Calculated properties

| compound | symmetry | system | method | remark | result | experimental value |
|---|---|---|---|---|---|---|
| In$_3$AlN$_3$Sb | Cm | - | DFT (PBEsol) | - | heat of formation -0.02 eV per atom | - |
| SrCaCuGa | Amm2 | - | DFT (PBEsol) | - | electrical resistivity at 300 K 30.1 μΩ·cm | - |
| AlInSi$_2$O$_7$ | C2 | - | DFT (PBEsol) | - | heat of formation -2.64 eV per atom | - |
| NaRhS$_2$ | P$\bar{3}$m1 | [11$\bar{2}$0] axis strained uniaxially by +2% | TASK | - | theoretical direct band gap 1.588 eV | - |
| baria | P6$_3$/mmc | - | r2SCAN meta-GGA | - | lattice constant a 4.537 angstrom; unit-cell edge length c 5.574 angstrom; density ρ 5.124 g/cc; average nearest-neighbor distance 2.619 angstrom | BaO (Fm-3m): density = 5.992 g/cm³ |
| Sn$_2$Si$_3$C$_4$Ge | R3m | P = 3 GPa | HSE06 hybrid DFT | - | theoretical E$_{gap}$ 0.00 eV | - |
| Sr$_2$FeO$_2$F$_2$ | I4/mmm | - | PET-OMat-S (machine-learned potential) | without LO-TO splitting | highest-frequency Γ mode without LO–TO splitting 481 1/cm | - |
| Hf$_2$MoAg | Fm$\bar{3}$m | - | DFT-LDA | - | average volume per atom 17.7 Å3/atom | - |
| silver sesquioxide | Fdd2 | [001] axis strained uniaxially by +3% | DFT (PBEsol) | - | strain energy per atom 1.144 meV/atom; uniaxial tensile stress (negative in compression) 0.984 GPa | - |
| Li$_2$CsCl$_3$ | Immm | - | PET-MAD-S 1.6 (machine-learned potential) | without LO-TO splitting | highest-frequency Γ mode without LO–TO splitting 361 1/cm | - |
| ZnSnSeO$_6$ | P312 | - | r2SCAN meta-GGA | - | static ε$_r$ 15.8 | - |
| SrScIr$_4$ | F$\bar{4}$3m | in the unit cell of SrYIr$_4$ | PBEsol+SOC | - | near-Fermi-level density of states (DOS, window half-width ≈ 0.2 eV) 0.955 states/eV per atom | - |
| TaAg2In | P2/m | - | r2SCAN meta-GGA | - | average volume per atom 18.6 Å3/atom | - |
| Ga$_2$Al$_2$N$_3$As | P3m1 | P = 10 GPa | PET-MAD-S 1.6 (machine-learned potential) | - | softest optical mode frequency at q = 0 (negative if unstable) 75.81 1/cm | - |
| NbPd6Ga | P4/mmm | - | WC | - | near-Fermi-level density of states (DOS, window half-width ≈ 0.2 eV) 0.234 states/eV per atom | - |
| SrCaGa | P4/nmm | - | DFT (PBEsol) | - | near-Fermi-level density of states (DOS, window half-width ≈ 0.2 eV) 1.156 states/eV per atom | - |